Computed values

With HSE06 hybrid DFT, we obtain for the zinc-magnesium pair (Zn_Ga–Mg_Zn) in monoclinic IGZO (InGaZnO₄) (P2/m) (Ga and Zn ordered in rows, charge 0, spin 1/2, about C1 symmetry, nucleus: O with 1 Ga at 1.89 Å, 2 Zn at 1.99 Å and 1 Mg at 2.10 Å, 2.81 Å from the atom with the most spin) an oxygen-17 hyperfine interaction tensor eigenvalue closest to zero of 1.18 MHz, a ¹⁷O principal hyperfine coupling constant (middle by magnitude) of 1.22 MHz, a ¹⁷O A-tensor eigenvalue of largest magnitude of -14.9 MHz and a core-polarisation term of the isotropic ¹⁷O HFCC of 4.32 MHz.

Calculations on a tantalum atom occupying a hafnium lattice site (Ta_Hf) in monoclinic hafnium oxide (P2₁/c) (charge -1, spin 1, about C1 symmetry, nucleus: O with 3 Hf at 2.13 to 2.23 Å and 1 Ta at 2.21 Å, 2.21 Å from the atom with the most spin) with HSE06 hybrid DFT yield an oxygen-17 hyperfine interaction tensor eigenvalue closest to zero of -2.20 MHz, a ¹⁷O principal hyperfine coupling constant (middle by magnitude) of 2.33 MHz, a ¹⁷O A-tensor eigenvalue of largest magnitude of 5.76 MHz and a core-polarisation term of the isotropic ¹⁷O HFCC of 1.31 MHz.

With HSE06 hybrid DFT, we obtain for Mg on In's site next to a vacancy of In in bixbyite In2O3 (Ia-3) (charge -1, spin 1/2, on the In site with 6 O at a mean 2.18 Å and the In site with 6 O at a mean 2.19 Å, about C1 symmetry, nucleus: O with 1 O at 1.31 Å and 2 In at 2.42 to 2.49 Å, 1.31 Å from the atom with the most spin) an oxygen-17 hyperfine interaction tensor eigenvalue closest to zero of 29.4 MHz, a ¹⁷O principal hyperfine coupling constant (middle by magnitude) of 34.8 MHz, a ¹⁷O A-tensor eigenvalue of largest magnitude of -203 MHz and a core-polarisation term of the isotropic ¹⁷O HFCC of 65.2 MHz.

Calculations on the vacancy-vacancy pair (V_O–V_O) in α-quartz germanium dioxide (P3₁21) (charge +1, spin 1/2, about C1 symmetry, nucleus: O with 2 Ge at 1.73 to 1.76 Å, 3.88 Å from the atom with the most spin) with HSE06 hybrid DFT (remark: this charge is never the stable one) yield an oxygen-17 hyperfine interaction tensor eigenvalue closest to zero of -8.74 MHz, a ¹⁷O principal hyperfine coupling constant (middle by magnitude) of -9.13 MHz, a ¹⁷O A-tensor eigenvalue of largest magnitude of -31.5 MHz and a core-polarisation term of the isotropic ¹⁷O HFCC of 5.94 MHz.

With HSE06 hybrid DFT, we obtain for a vacancy of O next to a vacancy of Zr in monoclinic ZrO2 (P21/c) (charge -3, spin 1/2, on the O site with 3 Zr at a mean 2.09 Å, about C1 symmetry, nucleus: O with 4 Zr at 2.13 to 2.31 Å, 5.55 Å from the atom with the most spin) an oxygen-17 hyperfine interaction tensor eigenvalue closest to zero of -3.73 MHz, a ¹⁷O principal hyperfine coupling constant (middle by magnitude) of -3.94 MHz, a ¹⁷O A-tensor eigenvalue of largest magnitude of -6.48 MHz and a core-polarisation term of the isotropic ¹⁷O HFCC of 0.43 MHz.

Calculations on a gold atom occupying a silicon lattice site (Au_Si) in alpha-quartz silica (charge +1, spin 1, about C1 symmetry, nucleus: O with 2 Si at 1.60 to 1.62 Å, 4.21 Å from the atom with the most spin) with HSE06 hybrid DFT yield an oxygen-17 hyperfine interaction tensor eigenvalue closest to zero of 3.47 MHz, a ¹⁷O principal hyperfine coupling constant (middle by magnitude) of 3.62 MHz, a ¹⁷O A-tensor eigenvalue of largest magnitude of -8.16 MHz and a core-polarisation term of the isotropic ¹⁷O HFCC of 3.22 MHz.

With HSE06 hybrid DFT, we obtain for a tin vacancy (V_Sn) in cassiterite (tin dioxide) (charge -1, spin 1/2, about C1 symmetry, nucleus: O with 1 O at 1.31 Å and 2 Sn at 2.25 to 2.26 Å, 1.31 Å from the atom with the most spin) (remark: the state is in doubt) an oxygen-17 hyperfine interaction tensor eigenvalue closest to zero of 19.1 MHz, a ¹⁷O principal hyperfine coupling constant (middle by magnitude) of 24.7 MHz, a ¹⁷O A-tensor eigenvalue of largest magnitude of -163 MHz and a core-polarisation term of the isotropic ¹⁷O HFCC of 50.8 MHz.

With HSE06 hybrid DFT, we obtain for an aluminum atom occupying a hafnium lattice site (Al_Hf) in monoclinic ordered Hf₀.₅Zr₀.₅O₂ (Pc) (polar orthorhombic phase, Hf and Zr in alternate (001) planes, charge 0, spin 1/2, about C1 symmetry, nucleus: O with 1 Al at 1.97 Å, 1 Hf at 2.04 Å and 1 Zr at 2.17 Å, 2.46 Å from the atom with the most spin) (remark: a lower, rearranged state exists) an oxygen-17 hyperfine interaction tensor eigenvalue closest to zero of -3.09 MHz, a ¹⁷O principal hyperfine coupling constant (middle by magnitude) of -3.52 MHz, a ¹⁷O A-tensor eigenvalue of largest magnitude of -56.8 MHz and a core-polarisation term of the isotropic ¹⁷O HFCC of 14.9 MHz.

Calculations on a nitrogen atom occupying an oxygen lattice site (N_O) in α-alumina (R3̄c) (charge 0, spin 1/2, about C2 symmetry, nucleus: O with 4 Al at 1.86 to 1.97 Å, 2.87 Å from the atom with the most spin, mean of 2 alike) with HSE06 hybrid DFT yield an oxygen-17 hyperfine interaction tensor eigenvalue closest to zero of -0.99 MHz, a ¹⁷O principal hyperfine coupling constant (middle by magnitude) of -1.01 MHz, a ¹⁷O A-tensor eigenvalue of largest magnitude of -8.19 MHz and a core-polarisation term of the isotropic ¹⁷O HFCC of 1.68 MHz.

With HSE06 hybrid DFT, we obtain for N on O's site next to interstitial H in HfSiO4 (I41/amd) (charge +1, spin 1/2, about C1 symmetry, nucleus: O with 1 Si at 1.64 Å and 2 Hf at 2.14 to 2.29 Å, 2.64 Å from the atom with the most spin) (remark: this charge is never the stable one) an oxygen-17 hyperfine interaction tensor eigenvalue closest to zero of -8.51 MHz, a ¹⁷O principal hyperfine coupling constant (middle by magnitude) of -8.77 MHz, a ¹⁷O A-tensor eigenvalue of largest magnitude of -21.5 MHz and a core-polarisation term of the isotropic ¹⁷O HFCC of 3.25 MHz.

Calculations on a gold atom occupying a zinc lattice site (Au_Zn) in zinc oxide (ZnO) (charge 0, spin 1/2, about Cs symmetry, nucleus: O with 3 Zn at 1.94 to 2.02 Å and 1 Au at 2.04 Å, 2.04 Å from the atom with the most spin, mean of 2 alike) with HSE06 hybrid DFT yield an oxygen-17 hyperfine interaction tensor eigenvalue closest to zero of 3.85 MHz, a ¹⁷O principal hyperfine coupling constant (middle by magnitude) of 5.27 MHz, a ¹⁷O A-tensor eigenvalue of largest magnitude of -43.1 MHz and a core-polarisation term of the isotropic ¹⁷O HFCC of 12.5 MHz.

Calculations on the hydrogen-iron pair (Hᵢ–Fe_Ga) in monoclinic gallium oxide (charge +1, spin 5/2, on the Ga site with 6 O at a mean 2.00 Å, about Cs symmetry, nucleus: O with 3 Ga at 1.86 to 2.08 Å and 1 Fe at 2.13 Å, 2.13 Å from the atom with the most spin, mean of 2 alike) with HSE06 hybrid DFT yield an oxygen-17 hyperfine interaction tensor eigenvalue closest to zero of -6.79 MHz, a ¹⁷O principal hyperfine coupling constant (middle by magnitude) of -6.93 MHz, a ¹⁷O A-tensor eigenvalue of largest magnitude of -14.5 MHz and a core-polarisation term of the isotropic ¹⁷O HFCC of 1.78 MHz.